First-principles data

| Crystal | Symmetry | Functional | Result |
|---|---|---|---|
| Sn2TeSe | R-3m | r2SCAN+rVV10 | distance to the convex hull 28 meV/atom |
| monoclinic Ba4AuSbI2 | P2/m | r2SCAN+rVV10 | distance to the convex hull 47 meV/atom; energy of cohesion 3.69 eV atom⁻¹; total DOS at the Fermi energy 0.38 per eV per atom; bare Sommerfeld coefficient 7.12 mJ/(mol K²); calculated density 5.41 g cm⁻³; heat of formation with spin-orbit effects included -1.390 eV atom⁻¹ |
| orthorhombic ordered In0.75Ga0.25 | Imm2 | r²SCAN | distance to the convex hull 86 meV/atom |
| tetragonal Mn5ZnGa4 | P4/mmm | r²SCAN | distance to the convex hull 17 meV/atom |
| tetragonal Ti4WMn5 | P4/mmm | r²SCAN | distance to the convex hull 34 meV/atom |
| monoclinic Sr6PtAs2N | P2_1/c | r2SCAN+rVV10 | distance to the convex hull 84 meV/atom; energy of cohesion 3.89 eV atom⁻¹; calculated density 4.99 g cm⁻³; heat of formation with spin-orbit effects included -1.000 eV atom⁻¹ |
| LiMg2AtO6 | R3 | r²SCAN | distance to the convex hull 80 meV/atom |
| rhombohedral Sr2NiSi | R3m | r2SCAN+rVV10 | distance to the convex hull 59 meV/atom; energy of cohesion 3.77 eV atom⁻¹; total DOS at the Fermi energy 0.82 per eV per atom; bare Sommerfeld coefficient 7.76 mJ/(mol K²); calculated density 3.64 g cm⁻³ |
| monoclinic AgNiPd2O6 | C2/m | r2SCAN+U | distance to the convex hull 54 meV/atom |
| tetragonal CaCrIn5 | P4/mmm | r²SCAN | distance to the convex hull 40 meV/atom |
| Mg5HfPt6 | Cmmm | r²SCAN | distance to the convex hull 7 meV/atom |
| tetragonal PrCo4B4 | P4_2/n | r²SCAN | distance to the convex hull 0.0 meV/atom; total DOS at the Fermi energy 0.23 per eV per atom; bare Sommerfeld coefficient 4.95 mJ/(mol K²); non-4f contribution to the total magnetic moment 3 μB per formula unit |
| triclinic Na5Ni6O12 | P1 | r2SCAN+U | distance to the convex hull 5 meV/atom; calculated density 4.71 g cm⁻³ |
| rhombohedral Sc2HfZr4 | R3m | r²SCAN | distance to the convex hull 56 meV/atom |
| monoclinic VCrAl | C2/m | r²SCAN | distance to the convex hull 48 meV/atom |
| hexagonal Ca6NiAs2 | P-62m | r2SCAN+rVV10 | distance to the convex hull 86 meV/atom; energy of cohesion 3.42 eV atom⁻¹; total DOS at the Fermi energy 0.39 per eV per atom; bare Sommerfeld coefficient 8.28 mJ/(mol K²); calculated density 3.16 g cm⁻³ |
| TiTa3Mn8 | P3m1 | r²SCAN | distance to the convex hull 3 meV/atom |
| hexagonal Ba5As3 | P6_3/mcm | r2SCAN+rVV10 | distance to the convex hull 0.0 meV/atom; energy of cohesion 3.83 eV atom⁻¹; calculated density 5.12 g cm⁻³ |
| tetragonal LaY2MgC | P4/mmm | r²SCAN | distance to the convex hull 76 meV/atom; energy of cohesion 4.52 eV atom⁻¹; total DOS at the Fermi energy 0.52 per eV per atom; bare Sommerfeld coefficient 6.10 mJ/(mol K²); calculated density 4.40 g cm⁻³ |
| orthorhombic CrFeRuGa | Imm2 | r²SCAN | distance to the convex hull 112 meV/atom; total DOS at the Fermi energy 0.70 per eV per atom; bare Sommerfeld coefficient 6.60 mJ/(mol K²) |
| orthorhombic CaZnP14 | Pnma | r²SCAN | distance to the convex hull 4 meV/atom |
| tetragonal Mn2FeN2 | I4/mmm | r²SCAN | distance to the convex hull 6 meV/atom; total DOS at the Fermi energy 0.21 per eV per atom; bare Sommerfeld coefficient 2.50 mJ/(mol K²) |
| cubic Tb3Al | Pm-3m | r²SCAN | distance to the convex hull 29 meV/atom |
| trigonal AgCuCoF6 | P-31c | r2SCAN+U | distance to the convex hull 18 meV/atom; calculated density 4.91 g cm⁻³ |
| tetragonal La2Ni3AgAs4 | P-4m2 | r²SCAN | distance to the convex hull 55 meV/atom |
| hexagonal Cs6InS4 | P6_3mc | r2SCAN+rVV10 | distance to the convex hull 30 meV/atom; energy of cohesion 3.01 eV atom⁻¹; calculated density 4.06 g cm⁻³ |
| cubic Sr6TaO8 | Fm-3m | r²SCAN | distance to the convex hull 61 meV/atom; energy of cohesion 5.76 eV atom⁻¹; heat of formation with spin-orbit effects included -2.997 eV atom⁻¹ |
| In12Ga2Sn5 | C2/m | r²SCAN | distance to the convex hull 91 meV/atom |
| tetragonal V8Al7 | P4_2/mnm | r²SCAN | distance to the convex hull 113 meV/atom |
| Ti6MnIn2 | P-62m | r²SCAN | distance to the convex hull 55 meV/atom |
| monoclinic CsV4S8 | C2 | r²SCAN | distance to the convex hull 0.0 meV/atom; energy of cohesion 4.50 eV atom⁻¹; calculated density 2.93 g cm⁻³ |
| tetragonal RhIn5 | I4/mcm | r²SCAN | distance to the convex hull 13 meV/atom |